First-principles data

Crystal & Symmetry & Method & Remark & Total magnetic moment per atom [Bohr magnetons per atom] \\
\hline
CH3Cl & Cmc21 & r2SCAN+rVV10 & - & 0.00 \\
RbH & Cmcm & r2SCAN+rVV10 & - & 0.00 \\
MoAsP & Cmc2$_1$ & r2SCAN & - & 0.00 \\
Pt$_2$SbTe$_2$ & P6$_3$/mmc & r2SCAN+rVV10 & - & 0.00 \\
Sr$_3$NbAs$_3$O & Pnma & r2SCAN+rVV10 & - & 0.00 \\
BaCaCu$_2$P$_2$ & P$\bar{3}$m1 & r2SCAN & - & 0.00 \\
LaPdBi & P6$_3$mc & r2SCAN & - & 0.00 \\
Ge$_4$Te$_3$S & R3m & HSE06 & - & 0.00 \\
KAlF4 & P4/mbm & r2SCAN & - & 0.00 \\
Cs$_3$In$_2$Br$_9$ & P6$_3$/mmc & r2SCAN+rVV10 & - & 0.00 \\
Ho5Mg3P5S2 & P3m1 & PBEsol & 4f moments left out & 0.00 \\
Ba3Ga2Se6 & C2/c & r2SCAN+rVV10 & - & 0.00 \\
Ti$_4$Mo$_3$Zn & Im$\bar{3}$m & r2SCAN & - & 0.00 \\
orthorhombic TlF & Pbcm & rev-vdW-DF2 & - & 0.00 \\
TaNiGe & Pnma & r2SCAN & - & 0.00 \\
CaZrTa$_2$N$_4$ & P$\bar{3}$m1 & PBEsol & - & 0.00 \\
KMn$_2$SbSe & Cmcm & r2SCAN+rVV10 & - & 0.00 \\
Ba$_4$(O$_2$)Br$_6$ & Cmc2$_1$ & r2SCAN+rVV10 & - & 0.00 \\
RbPbF$_3$ & R3m & r2SCAN & - & 0.00 \\
AuO & P4$_2$/mmc & r2SCAN & - & 0.00 \\
NiTe4 & I-4m2 & r2SCAN+rVV10 & - & 0.00 \\
NaAsF$_6$ & P312 & r2SCAN & - & 0.00 \\
Cs2ZrSCl4 & P4/mmm & r2SCAN & - & 0.00 \\
PtGeS & Pca2$_1$ & HSE06 & - & 0.00 \\